First-principles data

monoclinic Np$_2$Pu$_3$NbN$_6$ [C2/m]; r2SCAN meta-GGA; electronic density of states N(E$_{F}$) with SO coupling 0.45 per eV per atom